First-principles data

CaCoF₆Ni (P4₂nm); r²SCAN+U shifted to the HSE06 gap; ordinary index n_o at 589 nm (E ⊥ c) 1.50; n_c(589 nm) 1.53
CrVO4-type O₄PV; r²SCAN+U shifted to the HSE06 gap; threshold energy for direct absorption of 1 per micrometer 3.38 eV; calculated absorption onset energy minus bandgap 0.20 eV; threshold energy for direct absorption of 10 per micrometer 3.44 eV; direct optical absorption coefficient α at λ = 589 nm 0.00 per μm; limiting efficiency of a 0.5-micrometre-thick solar cell based on the direct absorption spectrum 1.5 %